DFT results

Formula  Space group  Method  Remark  Mixing enthalpy with respect to P4/mmm MgHf$_{2}$In$_{3}$ and P4/mmm MgZr$_{2}$In$_{3}$ [meV atom⁻¹]
MgHfZrIn$_{3}$  I4/mmm  DFT (r2SCAN)  doubtful: the cell and its end members may not have kept one structure  0.458
Mg2Hf3ZrIn6  I4mm  optB86b-vdW  doubtful: it includes the strain energy of another functional's geometry  -0.199